## elementary step CH3C* + * → CH2C* + H* on Ir(111)
harmonic transition-state theory on RPBE//rev-vdW-DF2 results
log10(k1/s⁻¹), forward step, T = 200 °C: 2.2
log10(k1/s⁻¹), forward step, T = 300 °C: 4.1
log10(k1/s⁻¹), forward step, T = 400 °C: 5.4
lg(k_rev/s⁻¹) at 300 °C, site-normalised, unit coverages: 6.7

## reaction CH3CH* → CH2CH* + H* on Si-terminated ZrSi2(021) (axes c < a < b)
harmonic transition-state theory on RPBE//rev-vdW-DF2 results
log10(k1/s⁻¹), forward step, T = 200 °C: 6.6
log10(k1/s⁻¹), forward step, T = 300 °C: 7.7
log10(k1/s⁻¹), forward step, T = 400 °C: 8.4
lg(k_rev/s⁻¹) at 300 °C, site-normalised, unit coverages: 5.2

## elementary step CH2C(O)CHC(CH)O* + * → CH2C(O)CHC(C)O* + H* on Mo(111)
harmonic transition-state theory on r2SCAN+rVV10//rev-vdW-DF2 results
remark: the same calculation in rev-vdW-DF2 missed its lab check on barriers
log10(k1/s⁻¹), forward step, T = 200 °C: 11.4
log10(k1/s⁻¹), forward step, T = 300 °C: 11.6
log10(k1/s⁻¹), forward step, T = 400 °C: 11.8
lg(k_rev/s⁻¹) at 300 °C, site-normalised, unit coverages: 2.8

## the reaction PH* → H* + P* on Si-terminated CoSi2(111)
harmonic transition-state theory on rev-vdW-DF2 results
remark: this method missed its lab check on barriers
log10(k1/s⁻¹), forward step, T = 200 °C: 7.2
log10(k1/s⁻¹), forward step, T = 300 °C: 8.3
log10(k1/s⁻¹), forward step, T = 400 °C: 9.0
lg(k_rev/s⁻¹) at 300 °C, site-normalised, unit coverages: 7.5

## the reaction Ru(cyclo[C(CHCH3)CHCHCHCH])(EtCp)* → Ru(EtCp)* + cyclo[C(CHCH3)CHCHCHCH]* on Ru(0001)
harmonic transition-state theory on r2SCAN+rVV10//rev-vdW-DF2 results
remark: the same calculation in rev-vdW-DF2 missed its lab check on barriers
log10(k1/s⁻¹), forward step, T = 200 °C: 11.8
log10(k1/s⁻¹), forward step, T = 300 °C: 12.1
log10(k1/s⁻¹), forward step, T = 400 °C: 12.3
lg(k_rev/s⁻¹) at 300 °C, site-normalised, unit coverages: 3.5

## the reaction Co(CO)3* → Co(CO)2* + CO* on Al/Co-terminated CoAl(110)
harmonic transition-state theory on optB88-vdW//rev-vdW-DF2 results
remark: the same calculation in rev-vdW-DF2 missed its lab check on barriers; an earlier saddle may be higher
log10(k1/s⁻¹), forward step, T = 200 °C: 9.5
log10(k1/s⁻¹), forward step, T = 300 °C: 10.2
log10(k1/s⁻¹), forward step, T = 400 °C: 10.6
lg(k_rev/s⁻¹) at 300 °C, site-normalised, unit coverages: 5.1

## reaction Ni(Cp)* + H* → Ni* + CpH* on Ni-terminated δ-Ni2Si(100) (axes b < a < c)
harmonic transition-state theory on optB88-vdW//rev-vdW-DF2 results
remark: the same calculation in rev-vdW-DF2 missed its lab check on barriers; the saddle is only one stage's, and another may be higher; DFT didn't follow the whole path
log₁₀(k1/s⁻¹), forward step, per site with θ = 1 for each adsorbed reactant, T = 200 °C: 5.4
log₁₀(k1/s⁻¹), forward step, per site with θ = 1 for each adsorbed reactant, T = 300 °C: 6.7
log₁₀(k1/s⁻¹), forward step, per site with θ = 1 for each adsorbed reactant, T = 400 °C: 7.5
lg(k_rev/s⁻¹) at 300 °C, site-normalised, unit coverages: 7.5

## SiBr2I_ads → SiBrI_ads + Br_ads on silicon-terminated TiSi2(111) with the C54 structure
harmonic transition-state theory on optB88-vdW//rev-vdW-DF2 results
remark: the same calculation in rev-vdW-DF2 missed its lab check on barriers
log10(k1/s⁻¹), forward step, T = 200 °C: 10.9
log10(k1/s⁻¹), forward step, T = 300 °C: 11.2
log10(k1/s⁻¹), forward step, T = 400 °C: 11.4
lg(k_rev/s⁻¹) at 300 °C, site-normalised, unit coverages: 10.8